Computed values

pair of H atoms in an O vacancy of amorphous InGaZnO4 (cooling rate 270 K/ps), per-site values, averaged | r²SCAN (remark: a learned potential made the glass; not checked against measurements; the RPA puts such levels lower in energy) | transition level below conduction band (+2/0): -0.69 eV | transition level below conduction band (+2/0, after any downhill hop at each charge): -0.63 eV